Calculated properties

Q: What does RPBE give for YMoSi (space group P4/nmm, #129)?
A: The density of states within about 0.2 eV of the Fermi energy is 0.843 states/eV per atom.

Q: What does vdW-DF-C09 give for Ag2CuSn (space group P3m1, #156) (under an applied pressure of 2.5 GPa)?
A: The density of states within about 0.2 eV of the Fermi energy is 0.292 states/eV per atom.

Q: What does PBEsol give for C11b Cr2Al?
A: The density of states within about 0.2 eV of the Fermi energy is 0.857 states/eV per atom and the Fermi-surface average of v_F is 2.731 10⁵ m/s.

Q: What does PBE give for a sheet of HfTaSe4 (-1.5% biaxial strain in its plane)?
A: The density of states within about 0.2 eV of the Fermi energy is 0.360 states/eV per atom, the E(ε) − E(0) is 4.906 meV atom⁻¹ and the average in-plane stress (tensile positive) is -1.452 N/m.

Task: estimate the PBE result for IrNiGe2 (space group Pmn21, #31).
Answer: density of states within about 0.2 eV of the Fermi energy 0.185 states/eV per atom

Task: estimate the PBE result for Ni3Cu3Sn2 (space group R-3m, #166) (under an applied pressure of 10 GPa).
Answer: density of states within about 0.2 eV of the Fermi energy 0.404 states/eV per atom

Task: estimate the revTPSS result for Fe5Pt3 (space group Im-3m) (on the lattice of Fe5Co3).
Answer: density of states within about 0.2 eV of the Fermi energy 1.150 states/eV per atom, spin polarisation near the Fermi level -71.47 % and highest spin moment of any atom 2.704 μB

Task: estimate the PBEsol result for tetranickel nitride (space group P-43m, #215).
Answer: density of states within about 0.2 eV of the Fermi energy 0.925 states/eV per atom